Calculations on Fe replacing Mo (site 2 of 3) in TiMo3C2Si2 in No. 156 (16.7% Fe-doped) with PBEsol yield a lattice constant a of 3.050 Å, a unit-cell edge length c of 12.09 Å, an average bond length at the dopant site (3 nearest neighbors) of 1.890 Å and a ΔV/V (per-atom volumes) of -2.928 %.